DFT results

antiparallel bilayer of SnSe2 with its upper layer shifted 5/12 of the cell's long diagonal from AbC CbA stacking, under a vertical pressure of 1 GPa, sites lettered from the bottom, anions in capitals, AbC AcB is at 1/3 by r2SCAN+rVV10 (remark: not checked against measurements) -> enthalpy relative to the AbC AcB stacking configuration 17.13 meV per unit cell, van der Waals gap (distance between facing atomic planes) 2.999 angstrom, electrostatic potential jump from the vacuum below to the vacuum above 20.2 mV
an antiparallel bilayer of SnS2 midway between AbC AcB and AbC BaC stacking, under a vertical pressure of 2 GPa, sites lettered from the bottom, anions in capitals by HSE06-D3(BJ) on r2SCAN+rVV10 geometries (remark: not checked against measurements; sensitive to the layer spacing, which this method didn't relax) -> enthalpy relative to the AbC AcB stacking configuration 42.92 meV per unit cell
180°-twisted PtSe$_{2}$ bilayer shifted halfway from AbC AcB to AbC BaC stacking, under a vertical pressure of 1 GPa, sites lettered from the bottom, anions in capitals by HSE06-D3(BJ) on r2SCAN+rVV10 geometries (remark: not checked against measurements; sensitive to the layer spacing, which this method didn't relax) -> enthalpy relative to the AbC AcB stacking configuration 55.51 meV per unit cell
an antiparallel bilayer of PtS2 with its upper layer shifted 1/6 of the cell's long diagonal from AbC CbA stacking, under a vertical pressure of 2 GPa, sites lettered from the bottom, anions in capitals, AbC AcB is at 1/3 by r2SCAN+rVV10 (remark: not checked against measurements) -> enthalpy relative to the AbC AcB stacking configuration 128.67 meV per unit cell, van der Waals gap (distance between facing atomic planes) 3.129 angstrom, electrostatic potential jump from the vacuum below to the vacuum above 25.1 mV
180°-twisted HfS$_{2}$ bilayer shifted halfway from AbC AcB to AbC BaC stacking, under a vertical pressure of 8 GPa, sites lettered from the bottom, anions in capitals by rev-vdW-DF2 (remark: not checked against measurements; sensitive to the choice of valence shells) -> enthalpy relative to the AbC AcB stacking configuration 54.37 meV per unit cell, van der Waals gap (distance between facing atomic planes) 2.563 angstrom
2L ZrSe$_{2}$ (antiparallel, AbC CbA), under a vertical pressure of 1 GPa, sites lettered from the bottom, anions in capitals by rev-vdW-DF2 (remark: not checked against measurements; sensitive to the choice of valence shells) -> enthalpy relative to the AbC AcB stacking configuration 105.49 meV per unit cell, van der Waals gap (distance between facing atomic planes) 3.414 angstrom
an antiparallel bilayer of HfSe2 with its upper layer shifted 1/6 of the cell's long diagonal from AbC CbA stacking, under a vertical pressure of 1 GPa, sites lettered from the bottom, anions in capitals, AbC AcB is at 1/3 by r2SCAN+rVV10 (remark: not checked against measurements) -> enthalpy relative to the AbC AcB stacking configuration 62.51 meV per unit cell, van der Waals gap (distance between facing atomic planes) 3.332 angstrom, electrostatic potential jump from the vacuum below to the vacuum above 17.4 mV